Calculated properties

rhombohedral gallium scandium aluminum oxide (Ga2ScAlO6) (space group R3, No. 146)
functional: DFT (PBE)
remark: doubtful: it includes the strain energy of another functional's geometry
formation energy referenced to the R32 phases of GaAlO3 and GaScO3: 3.199 meV atom⁻¹